With r²SCAN, we obtain for ZrPtAl2 (Cmcm) a calculated band gap with SOC of 0.00 eV. Calculations on Hf2Rh5GaB2 (P4/mbm) with r²SCAN yield a calculated band gap with SOC of 0.00 eV. Calculations on Ta3WMo2 (P4/mmm) with r²SCAN yield a calculated band gap with SOC of 0.00 eV. With r2SCAN+rVV10, we obtain for Gd2Ti2O5Te2 (I4/mmm) a calculated band gap with SOC of 0.00 eV. With r²SCAN, we obtain for Ti2Pd5Pt (Pbam) a calculated band gap with SOC of 0.00 eV. Calculations on LiMnUS4 (Imma) with r²SCAN yield a calculated band gap with SOC of 0.00 eV. With r²SCAN, we obtain for U3Fe2Ge7 (Cmmm) a calculated band gap with SOC of 0.00 eV. Calculations on Hf5Ru6Sb (Immm) with r²SCAN yield a calculated band gap with SOC of 0.00 eV. Calculations on Au8ZnAl2 (C2/m) with r²SCAN yield a calculated band gap with SOC of 0.00 eV. Calculations on MnRuIr3 (C2/m) with r²SCAN yield a calculated band gap with SOC of 0.00 eV. Calculations on La5Ru2Sb (I4/mcm) with r²SCAN yield a calculated band gap with SOC of 0.00 eV. Calculations on Pd2TeSe2 (P21/m) with HSE yield a calculated band gap with SOC of 0.00 eV. Calculations on yttrium monotelluride (P4/nmm) with r2SCAN+rVV10 yield a calculated band gap with SOC of 0.00 eV. When YTe (Fm-3m) is measured, the band gap is 0 eV (a metal, no gap). Calculations on Pt3Sn2 (Cmcm) with r²SCAN yield a calculated band gap with SOC of 0.00 eV. Calculations on Ni6SnTe2 (I4mm) with r²SCAN yield a calculated band gap with SOC of 0.00 eV. With r²SCAN, we obtain for WFePd4 (P4/mmm) a calculated band gap with SOC of 0.00 eV. Calculations on mercury monohydride (Fddd) with HSE yield a calculated band gap with SOC of 0.00 eV. Calculations on Y6SnTe5 (C2/m) with r2SCAN+rVV10 yield a calculated band gap with SOC of 0.00 eV. Calculations on La6AlSn (P4/mmm) with r²SCAN yield a calculated band gap with SOC of 0.00 eV. Calculations on SrIr2Sb2 (P21/m) with HSE yield a calculated band gap with SOC of 0.00 eV. With r²SCAN, we obtain for Pt2Ag4Au5 (C2/m) a calculated band gap with SOC of 0.00 eV. Calculations on Tl3BiTe (P21/m) with HSE yield a calculated band gap with SOC of 0.00 eV. With r2SCAN+rVV10, we obtain for Mg2In2Bi (P-1) a calculated band gap with SOC of 0.00 eV. Calculations on MnFe2Pt5 (Cmmm) with r²SCAN yield a calculated band gap with SOC of 0.00 eV.